DFT results

Calculations on MgZn5Te6 (P-31m, trigonal) with r2SCAN+SOC (remark: doubtful: the cell and its end members may not have kept one structure) yield an enthalpy of mixing ΔH_mix from the P63/mmc end members MgTe and ZnTe of 13.41 meV atom⁻¹.